At the r2SCANh level, Sc₂Ti₂O₇ [C2/m, #12] shows a static dielectric constant κ of 14.5.